Calculated properties

Cr-Fe-Ru compound Cr12FeRu2 (I4/m, tetragonal); r2SCAN meta-GGA (remark: doubtful); ρ_calc 8.349 g cm⁻³; average nearest-neighbor distance 2.416 Å; unit-cell parameter a 6.400 Å; c-axis length 8.565 Å; mean bond length at the Ru site for 14-fold coordination 2.668 Å; mean bond length at the Fe site for 14-fold coordination 2.628 Å
chromium palladium oxide CrPd2O6 (C2/m, monoclinic), nanosheet, 3 layers thick; r²SCAN+rVV10; largest local magnetic moment (spin contribution) 1.937 μ_B
BaSr (Fd-3m), (110) surface, 10.1 Å film; HSE06 hybrid DFT (remark: doubtful); N(E) within ~0.2 eV of EF 0.983 states/eV per atom
Fe3IrSi4 (R3); HISS; N(E) within ~0.4 eV of EF 0.170 states/eV per atom; spin polarization around the Fermi energy 16.51 %; largest local magnetic moment (spin contribution) 2.059 μ_B
Mn-Fe compound Mn2Fe (C2/m, monoclinic), (001) facet, 11.2 Å thick film; HSE06 hybrid DFT; N(E) within ~0.2 eV of EF 0.814 states/eV per atom
AsP (R-3m, rhombohedral), nanosheet, 1L; PBEsol+D3 (remark: doubtful); valence band maximum below the vacuum level 5.6 eV
Mg-Zr-Pd compound MgZrPd2, (110) surface slab, film thickness ~9 Å; MS1 (remark: doubtful); N(E) within ~0.2 eV of EF 0.652 states/eV per atom
titanium cobalt nickel silicide TiCoNi2Si2 (P2_1/m, monoclinic), (100) facet, 11.4 Å thick film; DFT-LDA; N(E) within ~0.2 eV of EF 0.798 states/eV per atom
Ta-Mo compound Ta8Mo (I4/mmm, tetragonal); EAM (force field); lowest zone-centre optic mode frequency (negative when imaginary) 66.69 1/cm
WRu5Al4 (P4/mmm), (110) surface, 8.4 Å film; r2SCAN meta-GGA; average nearest-neighbor distance 2.547 Å; z_max − z_min of the slab's atomic positions 6.568 Å; shortest interatomic distance 2.477 Å
Au-Cu-Zn compound AuCu2Zn (Pmmm, orthorhombic), (110) facet, 8.7 Å thick film; DFT (PBEsol); N(E) within ~0.2 eV of EF 0.314 states/eV per atom
Au-Al compound AuAl8 (I4/mmm, tetragonal), (110) facet, 12.0 Å thick film; LDA (VWN) (remark: doubtful); N(E) within ~0.2 eV of EF 0.381 states/eV per atom